Simulation summary

Task: estimate the PBEsol result for Ti2MnFe9N3 (P-3m1) (remark: doubtful).
Answer: density of states within about 0.4 eV of the Fermi level 0.941 states/eV per atom, spin polarisation near the Fermi level 26.85 %, largest spin moment on one atom 3.529 μB and energy of mixing from MnFe3N and TiFe3N in the Pm-3m structure -12.94 meV/atom

Q: What does PBE give for a neutral missing Si atom (site 2 of 4) in Ti3IrSi4 (Pm, No. 6) (calculated in a cell of 32 atoms)?
A: The density of states within about 0.4 eV of the Fermi level is 0.594 states/eV per atom.

Task: estimate the r2SCAN result for a neutral H interstitial defect in PtPdSe4 (P2/m, No. 10) (calculated in a cell of 24 atoms).
Answer: density of states within about 0.4 eV of the Fermi level 0.348 states/eV per atom

Task: estimate the PBEsol result for Pd3Ag2CuSn2 (Pmm2, No. 25).
Answer: density of states within about 0.4 eV of the Fermi level 0.388 states/eV per atom, shear modulus (Hill average) 34.22 GPa, Young's modulus (Hill average) 95.08 GPa and Poisson's ratio (Hill average) 0.389

Q: What does r2SCAN give for a neutral Cu interstitial in ThCu2Si2 (I4/mmm, No. 139) (calculated in a cell of 25 atoms)?
A: The density of states within about 0.4 eV of the Fermi level is 0.290 states/eV per atom.

Q: What does PBEsol give for Pt incorporated on the Co sublattice in CoCuSi2 (Pmc2_1, No. 26) (12.5% Pt doping)?
A: The density of states within about 0.4 eV of the Fermi level is 0.316 states/eV per atom.

Q: What does PBEsol give for a neutral missing Cd atom (next to 2 S and 4 Se) in ordered CdS0.5Se0.5 (P4/mmm, No. 123) (calculated in a cell of 32 atoms) (remark: doubtful)?
A: The density of states within about 0.4 eV of the Fermi level is 0.322 states/eV per atom.

Task: estimate the PBE result for Hg substituting for Al (next to 3 Ag, 6 Al and 3 Cu) in AgCu2Al2 (R3m) (1 in 14).
Answer: density of states within about 0.4 eV of the Fermi level 0.322 states/eV per atom